DFT results

Task: estimate the DFT (PBEsol) result for In-site Y (Y_In) in Ti3InN [Pm-3m] (1 in every 8 substituted).
Answer: substitution energy E_sub 1.95 eV